DFT results

Crystal & System & Theory & Remark & Adsorbate-induced vacuum level shift relative to the adsorbate-free surface [eV] \\
\hline
Si(100)-(2×1) with the dangling bond of every dimer atom saturated by one Cl & reacted tBuNH2 (bonded to the surface, from which Cl came loose), surface coverage 0.85 nm⁻² & r2SCAN on r2SCAN+rVV10 geometries & other products may be lower & -1.01 \\